SnPbNa [P-6m2, No. 187]
functional: r2SCAN
magnetic moment per atom: 0.00 μ_B/atom

ZnZrB2O6 [R-3, No. 148]
functional: r2SCAN+rVV10
magnetic moment per atom: 0.00 μ_B/atom

In12PdY4 [Im-3m, No. 229]
functional: r2SCAN
magnetic moment per atom: 0.00 μ_B/atom

YKRb2F6 [R-3, No. 148]
functional: r2SCAN
magnetic moment per atom: 0.00 μ_B/atom